HSE06 run on monoclinic HfO2(001)/amorphous SiO2 stack, Hf atom (bonded to 6 O at 2.04 to 2.37 Å; 2.1 Å from the defect's centre; 1.5 Å into the monoclinic HfO2 from the interface) at an O vacancy (charge -2; 3.4 Å into the monoclinic HfO2 from the interface) in a stack (remark: one small model of the interface) finished: hafnium partial atomic charge (IAO scheme, ground state) = 1.04 e